Computed values

formula & space group & system & method & work function Φ [eV] \\
\hline
Au2 Cs2 Pd1 (010) surface & Cmcm & - & r2SCAN+rVV10 & 1.53 \\
Ba1 Ge1 Y1 (101) surface & Pnma & - & r²SCAN & 1.98 \\
Rh5CuIn6 & P-3m1 & (11-20) surface & r2SCAN+rVV10 & 4.70 \\
ordered RhIn$_{0.5}$Ga$_{0.5}$ (103) surface & P4/mmm & - & r²SCAN & 4.57 \\